4H-carborundum, Ga_Si-F_C complex, 4H polytype, charge +2, on the Si site with 4 C at 1.89 to 1.90 Å and the C site with 4 Si at 1.89 Å, atom: F with 2 Si at 1.88 to 2.06 Å and 1 Ga at 2.36 Å, part of the defect by HSE06 ΔSCF on r2SCAN geometries (remark: such values missed their lab check, which had only other elements) => F 1s BE shift referenced to the fluorine-on-carbon defect with charge +1 0.61 eV
rock-salt magnesium monoxide, Ga_Mg-F_O complex, charge 0, atom: F with 5 Mg at 1.86 to 2.22 Å, part of the defect by HSE06 ΔSCF on r2SCAN geometries (remark: such values missed their lab check, which had only other elements) => F 1s BE shift referenced to the fluorine-on-oxygen defect with charge +1 -1.80 eV
clean (1̄11)-oriented monoclinic HfO₂ surface, F atom (in C4F5; bonded to C; F-C 1.38 Å; one of 2 alike) of reacted hexafluorobutadiene (split into C4F5 (on Hf and O) and F (on Hf)), adsorbate coverage of 0.76 per nm² by HSE06 ΔSCF on r2SCAN+rVV10 geometries (remark: not checked against measurements; other products may be lower) => F 1s core-level shift vs. gas-phase C₄F₆ (F bonded to C, F–C bond length 1.31 Å) -2.77 eV
monoclinic ZrO2 (P21/c), La on Zr's site next to interstitial F, charge -2, atom: F with 3 Zr at 2.25 to 2.81 Å, 8 O at 2.38 to 2.87 Å and 1 La at 2.48 Å, part of the defect by PBEsol ΔSCF on r2SCAN geometries (remark: such values missed their lab check, which had only other elements) => F 1s BE shift referenced to the fluorine-on-oxygen defect with charge +1 -1.78 eV
NH₂/H-terminated Si(100)-(2×1) (one of each per dimer, all NH₂ on the same side of the dimer row), F atom (bonded to B; one of 3 alike) of intact adsorbed BF3, adsorbate coverage of 0.85 per nm² by r2SCAN ΔSCF on r2SCAN+rVV10 geometries (remark: not checked against measurements) => F 1s core-electron binding energy shift (ΔCEBE) relative to F bound to B in an isolated BF₃ molecule -4.73 eV, F 1s CLS in the initial-state approximation, relative to F bonded to B in isolated BF₃ molecules -2.20 eV, final-state effect on the F 1s core-electron binding energy shift from F bonded to B in gaseous BF₃ -2.53 eV
clean (0001) surface of β-Si₃N₄, F atom (in F3W; bonded to W, and to Si of the surface) of the adsorbed product of the step WF5* → WF4* + F* (earlier: WF6 dissociates at its bond to F), adsorbate coverage of 0.67 per nm² by HSE06 ΔSCF on r2SCAN+rVV10 geometries (remark: not checked against measurements; the surface is metastable, as it has a lower form; the product may have lower forms) => F 1s core-electron binding energy shift (ΔCEBE) relative to F bound to W in an isolated WF₆ molecule -1.33 eV
beta-gallium sesquioxide (C2/m, No. 12), In_Ga-F_O complex, charge +1, on the Ga site with 6 O at 1.94 to 2.07 Å and the O site with 3 Ga at 1.84 to 1.94 Å, atom: F with 2 Ga at 1.93 to 2.19 Å and 1 In at 2.23 Å, part of the defect by r2SCAN ΔSCF (remark: such values missed their lab check, which had only other elements) => F 1s BE shift referenced to the fluorine-on-oxygen defect with charge +1 0.11 eV, initial-state F 1s binding-energy shift with respect to the F_O defect with charge +1 0.11 eV, final-state component of the F 1s CLS (vs. F_O with q = +1) 0.00 eV
bare α-Al2O3(0001), F atom (bonded to Ti, and to Al of the surface; one of 3 alike) of intact adsorbed TiF4, coverage 0.73 per nm² by r2SCAN ΔSCF on r2SCAN+rVV10 geometries (remark: not checked against measurements; partly dissociated, with a bond stretched by over 18%) => F 1s core-electron binding energy shift (ΔCEBE) relative to F bound to Ti in an isolated TiF₄ molecule -1.64 eV, F 1s CLS in the initial-state approximation, relative to F bonded to Ti in isolated TiF₄ molecules -0.85 eV, final-state effect on the F 1s core-electron binding energy shift from F bonded to Ti in gaseous TiF₄ -0.79 eV
clean wurtzite ZnO(101̄0), F atom (in F5Mo; bonded to Mo; F-Mo 1.85 Å; one of 2 alike) of reacted MoF6 (split into F5MoO (with O from the slab, on Zn) and F (on Zn)), adsorbate coverage of 0.75 per nm² by r2SCAN ΔSCF on r2SCAN+rVV10 geometries (remark: not checked against measurements; other products may be lower; less sure, as electrons probably drifted into a level that the hole pulls down) => F 1s core-electron binding energy shift (ΔCEBE) relative to F bound to Mo in an isolated MoF₆ molecule -2.61 eV, final-state effect on the F 1s core-electron binding energy shift from F bonded to Mo in gaseous MoF₆ -0.99 eV
clean GaN(101̄0) surface, F atom (in F3S; bonded to S; F-S 1.67 Å) of reacted SF6 (split into F3S (on N), F (on N) and 2 × F (on Ga)), adsorbate coverage of 1.01 per nm² by HSE06 ΔSCF on r2SCAN+rVV10 geometries (remark: not checked against measurements; other products may be lower) => F 1s core-electron binding energy shift (ΔCEBE) relative to F bound to S in an isolated SF₆ molecule -5.24 eV